DFT results

Calculations on a free-standing α-Al₂O₃(112̄0) slab (corundum, R3̄c) with 6 cation layers (orientation given for a 4.8 × 4.8 × 13.0 Å bulk cell, each surface carrying 5 adsorbed H₂O per 36 Å²) with LDA on r2SCAN+rVV10 geometries (remark: not checked against measurements) yield an E_rel (refs. bulk R3̄c α phase and free H₂O, 0 K) of -285.6 meV per cation.